MnFe2Ge2 [Pmma] / r2SCAN / principal component of the electric field gradient at the manganese site 4.61 ×10²¹ V/m² / EFG asymmetry parameter η at the Mn site 0.66 / modulus of the manganese nuclear quadrupole coupling e²Qq/h 36.8 MHz / maximum manganese nuclear quadrupole resonance (NQR) frequency 10.3 MHz
YbPSe4 [P-1] / r²SCAN+rVV10 / principal component of the electric field gradient at the phosphorus site -0.80 ×10²¹ V/m² / EFG asymmetry parameter η at the P site 0.71
TlGaSb2O8 [Cmmm] / r2SCAN / principal component of the electric field gradient at the thallium site -17.3 ×10²¹ V/m² / EFG asymmetry parameter η at the Tl site 0.51 / principal component of the electric field gradient at the gallium site 8.84 ×10²¹ V/m² / EFG asymmetry parameter η at the Ga site 0.05 / modulus of the gallium nuclear quadrupole coupling e²Qq/h 36.5 MHz / maximum gallium nuclear quadrupole resonance (NQR) frequency 18.3 MHz
CaPtGe2Si [I4mm] / r2SCAN / principal component of the electric field gradient at the calcium site 1.33 ×10²¹ V/m² / EFG asymmetry parameter η at the Ca site 0.00 / modulus of the calcium nuclear quadrupole coupling e²Qq/h 1.31 MHz / maximum calcium nuclear quadrupole resonance (NQR) frequency 0.281 MHz / principal component of the electric field gradient at the germanium site 9.66 ×10²¹ V/m² / EFG asymmetry parameter η at the Ge site 0.55
KNaWBr6 [P-31c] / r²SCAN+U+rVV10 / principal component of the electric field gradient at the potassium site -0.24 ×10²¹ V/m² / EFG asymmetry parameter η at the K site 0.00 / modulus of the potassium nuclear quadrupole coupling e²Qq/h 0.355 MHz / maximum potassium nuclear quadrupole resonance (NQR) frequency 0.178 MHz / principal component of the electric field gradient at the sodium site 0.25 ×10²¹ V/m² / EFG asymmetry parameter η at the Na site 0.00
NiRuF5 [C2/c] / r²SCAN+U / principal component of the electric field gradient at the nickel site -4.33 ×10²¹ V/m² / EFG asymmetry parameter η at the Ni site 0.31 / modulus of the nickel nuclear quadrupole coupling e²Qq/h 17.0 MHz / maximum nickel nuclear quadrupole resonance (NQR) frequency 8.61 MHz / principal component of the electric field gradient at the ruthenium site -12.6 ×10²¹ V/m² / EFG asymmetry parameter η at the Ru site 0.38
FrNaAg2Po2 [P-3m1] / r²SCAN+rVV10 / principal component of the electric field gradient at the francium site -12.6 ×10²¹ V/m² / EFG asymmetry parameter η at the Fr site 0.00 / principal component of the electric field gradient at the sodium site 0.30 ×10²¹ V/m² / EFG asymmetry parameter η at the Na site 0.00 / modulus of the sodium nuclear quadrupole coupling e²Qq/h 0.756 MHz / maximum sodium nuclear quadrupole resonance (NQR) frequency 0.378 MHz
EuAu2Al2 [P4/nmm] / r2SCAN / principal component of the electric field gradient at the europium site 5.45 ×10²¹ V/m² / EFG asymmetry parameter η at the Eu site 0.01 / modulus of the europium nuclear quadrupole coupling e²Qq/h 119 MHz / maximum europium nuclear quadrupole resonance (NQR) frequency 35.7 MHz
Zr3NbC4 [R-3m] / r2SCAN / principal component of the electric field gradient at the niobium site -2.97 ×10²¹ V/m² / EFG asymmetry parameter η at the Nb site 0.00 / modulus of the niobium nuclear quadrupole coupling e²Qq/h 23.0 MHz / maximum niobium nuclear quadrupole resonance (NQR) frequency 3.83 MHz
CsBiCdTe3 [Cmcm] / r²SCAN+rVV10 / principal component of the electric field gradient at the cesium site 3.17 ×10²¹ V/m² / EFG asymmetry parameter η at the Cs site 0.28 / modulus of the cesium nuclear quadrupole coupling e²Qq/h 0.263 MHz / maximum cesium nuclear quadrupole resonance (NQR) frequency 0.056 MHz / principal component of the electric field gradient at the bismuth site 17.0 ×10²¹ V/m² / EFG asymmetry parameter η at the Bi site 0.12
Pd2P [Pnma] / r2SCAN / principal component of the electric field gradient at the phosphorus site -2.12 ×10²¹ V/m² / EFG asymmetry parameter η at the P site 0.07
SrCdSn2Cl8 [P-1] / r²SCAN+rVV10 / principal component of the electric field gradient at the strontium site 4.62 ×10²¹ V/m² / EFG asymmetry parameter η at the Sr site 0.55 / modulus of the strontium nuclear quadrupole coupling e²Qq/h 34.1 MHz / maximum strontium nuclear quadrupole resonance (NQR) frequency 5.54 MHz / principal component of the electric field gradient at the cadmium site -2.27 ×10²¹ V/m² / EFG asymmetry parameter η at the Cd site 0.49
Fr3NbTeS3 [R3m] / r²SCAN+rVV10 / principal component of the electric field gradient at the tellurium site 12.3 ×10²¹ V/m² / EFG asymmetry parameter η at the Te site 0.00 / principal component of the electric field gradient at the sulfur site 2.03 ×10²¹ V/m² / EFG asymmetry parameter η at the S site 0.07 / modulus of the sulfur nuclear quadrupole coupling e²Qq/h 3.41 MHz / maximum sulfur nuclear quadrupole resonance (NQR) frequency 1.71 MHz
Zr6NbAl5 [P2/m] / r2SCAN / principal component of the electric field gradient at the niobium site 8.24 ×10²¹ V/m² / EFG asymmetry parameter η at the Nb site 0.23 / modulus of the niobium nuclear quadrupole coupling e²Qq/h 63.7 MHz / maximum niobium nuclear quadrupole resonance (NQR) frequency 10.6 MHz
Cs5PaSe5 [C2] / r²SCAN+rVV10 / principal component of the electric field gradient at the protactinium site 49.6 ×10²¹ V/m² / EFG asymmetry parameter η at the Pa site 0.10
K3In2I5 [C2/m] / r²SCAN+rVV10 / principal component of the electric field gradient at the indium site 0.36 ×10²¹ V/m² / EFG asymmetry parameter η at the In site 0.14 / modulus of the indium nuclear quadrupole coupling e²Qq/h 6.74 MHz / maximum indium nuclear quadrupole resonance (NQR) frequency 1.12 MHz
C6H6BrCdNO3 [P-1] / r²SCAN+rVV10 / principal component of the electric field gradient at the bromine site -10.8 ×10²¹ V/m² / EFG asymmetry parameter η at the Br site 0.57 / modulus of the bromine nuclear quadrupole coupling e²Qq/h 80.5 MHz / maximum bromine nuclear quadrupole resonance (NQR) frequency 42.4 MHz
Cs2Cd2Te2S [C2/m] / r²SCAN+rVV10 / principal component of the electric field gradient at the tellurium site -13.3 ×10²¹ V/m² / EFG asymmetry parameter η at the Te site 0.81 / principal component of the electric field gradient at the sulfur site 13.7 ×10²¹ V/m² / EFG asymmetry parameter η at the S site 0.08 / modulus of the sulfur nuclear quadrupole coupling e²Qq/h 23.0 MHz / maximum sulfur nuclear quadrupole resonance (NQR) frequency 11.5 MHz
Rb2LiLuF6 [Fm-3m] / r2SCAN / principal component of the electric field gradient at the rubidium site 0.00 ×10²¹ V/m² / principal component of the electric field gradient at the lithium site 0.00 ×10²¹ V/m² / principal component of the electric field gradient at the lutetium site 0.00 ×10²¹ V/m² / principal component of the electric field gradient at the fluorine site 2.11 ×10²¹ V/m² / EFG asymmetry parameter η at the F site 0.00
Zn2Ga [Fd-3m] / r2SCAN / principal component of the electric field gradient at the zinc site -3.53 ×10²¹ V/m² / EFG asymmetry parameter η at the Zn site 0.00 / modulus of the zinc nuclear quadrupole coupling e²Qq/h 10.4 MHz / maximum zinc nuclear quadrupole resonance (NQR) frequency 3.13 MHz / principal component of the electric field gradient at the gallium site 0.00 ×10²¹ V/m²
Tl2InVBr6 [P-1] / r²SCAN+U+rVV10 / principal component of the electric field gradient at the thallium site 3.28 ×10²¹ V/m² / EFG asymmetry parameter η at the Tl site 0.29 / principal component of the electric field gradient at the indium site 3.27 ×10²¹ V/m² / EFG asymmetry parameter η at the In site 0.10 / modulus of the indium nuclear quadrupole coupling e²Qq/h 61.0 MHz / maximum indium nuclear quadrupole resonance (NQR) frequency 10.2 MHz
ScNbRh6 [P-6m2] / r2SCAN / principal component of the electric field gradient at the scandium site -0.29 ×10²¹ V/m² / EFG asymmetry parameter η at the Sc site 0.00 / modulus of the scandium nuclear quadrupole coupling e²Qq/h 1.57 MHz / maximum scandium nuclear quadrupole resonance (NQR) frequency 0.336 MHz / principal component of the electric field gradient at the niobium site -0.69 ×10²¹ V/m² / EFG asymmetry parameter η at the Nb site 0.00
SrCa4Mg2 [Cmmm] / r2SCAN / principal component of the electric field gradient at the strontium site -1.44 ×10²¹ V/m² / EFG asymmetry parameter η at the Sr site 0.67 / modulus of the strontium nuclear quadrupole coupling e²Qq/h 10.6 MHz / maximum strontium nuclear quadrupole resonance (NQR) frequency 1.71 MHz / principal component of the electric field gradient at the magnesium site 1.16 ×10²¹ V/m² / EFG asymmetry parameter η at the Mg site 0.17
ScTaO4 (scandium tantalate) [Pnc2] / r2SCAN / principal component of the electric field gradient at the scandium site -2.78 ×10²¹ V/m² / EFG asymmetry parameter η at the Sc site 0.25 / modulus of the scandium nuclear quadrupole coupling e²Qq/h 14.8 MHz / maximum scandium nuclear quadrupole resonance (NQR) frequency 3.14 MHz / principal component of the electric field gradient at the tantalum site -25.6 ×10²¹ V/m² / EFG asymmetry parameter η at the Ta site 0.73